DFT results

- SiO2 (space group I-42d), Pt substituting for Si, 1 in 16: HSE06 theoretical HOMO-LUMO energy gap ΔE_HL 2.233 eV, total magnetic moment per cell 2 μ_B, largest atomic spin magnetic moment 0.851 μ_B
- Ti3Mo5 intermetallic (space group C2/m): vdW-DF3-opt1 (remark: doubtful: it includes the strain energy of another functional's geometry) enthalpy of formation -0.1 eV/atom
- potassium manganese hydride K2MnH6 (space group Fm-3m), (110) surface plane, 11.4 Å slab: LDA (remark: doubtful: it includes the strain energy of another functional's geometry) surface energy σ 0.2 J/m²
- In8As7Sb (space group R3): PBEsol theoretical HOMO-LUMO energy gap ΔE_HL 0.025 eV
- cadmium arsenide CdAs2 (space group P21/c), (001) surface plane, 12.3 Å slab: HSEsol theoretical lowest direct bandgap 0.601 eV
- TaIr3 (space group R-3m), (0001) surface, 17.8 Å film: PBEsol DOS near E_F (about ±0.2 eV) 0.562 states/eV per atom
- Rb2TiBr4I2 (space group C2/m), (010) surface, 7.5 Å film: r²SCAN electron affinity 4.8 eV
- Zr4Ir4SiGe3 (space group Pm): r²SCAN average distance from Ge to its 9 nearest neighbors 2.698 Å, average distance from Si to its 9 nearest neighbors 2.660 Å
- Ti3In (space group Pmmn), (001) surface, 10.5 Å film: HSE06 DOS near E_F (about ±0.2 eV) 0.643 states/eV per atom
- HfNb6Mo2 (space group C2/m), (001) surface, 9.3 Å film: HSE06 vacuum work function 3.5 eV
- Mo3Ru2Ni intermetallic (space group P-6m2), (11-20) surface plane, 4.1 Å slab: r2SCAN+rVV10 theoretical band-gap energy 0.0 eV
- orthorhombic MnAl6, Cr replacing Mn, 1 of 4 replaced: HISS DOS near E_F (about ±0.4 eV) 0.203 states/eV per atom
- Ni2CuSn (space group P4/mmm), neutral Ni vacancy, 32-atom cell: PBEsol DOS near E_F (about ±0.4 eV) 0.531 states/eV per atom
- magnesium palladium antimonide MgPd2Sb (space group Fm-3m), (110) surface plane, 4.6 Å slab: PBEsol surface energy σ 0.8 J/m²
- strontium zirconium oxide Sr6ZrO8 (space group Fm-3m): SOGGA11 polycrystalline P-wave velocity 5.444 km/s, aggregate shear-wave velocity V_S 3.224 km/s, Debye temperature from elastic constants 404.4 K
- indium tin telluride InSn2Te4 (space group I-42d), (110) surface plane, 3.7 Å slab: PBEsol DOS near E_F (about ±0.2 eV) 0.692 states/eV per atom
- titanium vanadium nitride TiV3N (space group P4/mmm): WC DOS near E_F (about ±0.4 eV) 0.993 states/eV per atom
- NbW2Mo intermetallic (space group Immm): PBEsol bulk modulus B_0 277 GPa
- CdCl2-type CoCl2, sheet, number of layers: 2: rev-vdW-DF2 IP 6.4 eV
- Sn5Ge9Si2 (space group Cm), neutral Sn on the Ge site (site 7 of 9), simulation box of 48 atoms: r2SCAN+D3(BJ) DOS near E_F (about ±0.4 eV) 0.075 states/eV per atom
- PdAuAgIn (space group I-4m2), (100) surface, 4.2 Å film: r2SCAN+SOC vacuum work function 4.4 eV
- yttrium gallium aluminum nitride YGa2AlN4 (space group Pmm2), neutral Al on the Y site, simulation box of 32 atoms: LDA theoretical widest DOS gap near the Fermi level E_F 1.792 eV, theoretical HOMO-LUMO energy gap ΔE_HL 1.792 eV
- GeSi2 (space group I41/amd), neutral H interstitial, 30-site supercell, μ_Ge at the Ge-rich limit: HSE06 (remark: doubtful: it includes the strain energy of another functional's geometry) energy of formation 1.9 eV
- wolframite-type MgWO4 (space group P2/c), vanadium replacing Mg, 1 of 4 replaced: TASK total magnetic moment per cell 2.998 μ_B, largest atomic spin magnetic moment 2.500 μ_B
- YZn2Al2 intermetallic (space group I4/mmm), neutral Ne interstitial, 25-atom supercell, elemental reference states: PBEsol energy of formation 4.1 eV
- GdIrIn intermetallic (space group P31m), Mn replacing Ir (next to 6 Gd and 3 In), 1 of 9 replaced: PBEsol lattice parameter a 7.443 Å, c-axis lattice parameter 3.957 Å, ⟨d_NN⟩ (dopant site, 9-fold coordination) 2.984 Å, per-atom volume change ΔV/V_0 0.590 %
- AlSiO3 (space group P-31m): r²SCAN V/N 11 Å³ per atom
- indium telluride In7Te10 (space group R32), Ga replacing In (site 3 of 3), 1 of 14 replaced: r²SCAN theoretical widest DOS gap near the Fermi level E_F 1.337 eV, theoretical HOMO-LUMO energy gap ΔE_HL 1.337 eV
- hafnium nickel phosphide HfNiP (space group Pnma): r2SCAN+rVV10 DOS near E_F (about ±0.4 eV) 0.462 states/eV per atom
- silver technetium bromide Ag2TcBr6, Mg replacing Ag in a sheet, 1 of 8 replaced: r²SCAN substitution energy -3.6 eV
- GeSi3C3Sn (space group Pm), Bi replacing Sn, 1 of 4 replaced: r2SCAN+SOC DOS near E_F (about ±0.4 eV) 0.072 states/eV per atom
- strontium tantalum oxide SrTa4O11 (space group P6322), Si replacing O (site 3 of 3), 1 of 22 replaced: HSE06 lattice parameter a 6.240 Å, c-axis lattice parameter 12.38 Å, ⟨d_NN⟩ (dopant site, 2-fold coordination) 2.176 Å, per-atom volume change ΔV/V_0 1.359 %